{"formula": "reduced-density amorphous InGaZnO4 (ρ = 5.24 g cm⁻³)", "case": "O atom (bonded to 2 Ga and 1 Zn; 3.68 Å from the defect) at interstitial H (charge -1; as a hydroxyl; nearest metals Zn at 2.5 Å, In at 2.7 Å, In at 2.7 Å, Zn at 3.1 Å and In at 3.3 Å)", "xc": "LAK on r²SCAN geometries", "remark": "such values missed their lab check; a learned potential made the glass; it may ionize in a larger cell; metals trap two of the electrons, and in HSE06 such forms are almost never as stable as charge +1; includes a lasting rearrangement of the glass", "nuclear quadrupole coupling constant C_Q of ¹⁷O [MHz]": 4.84}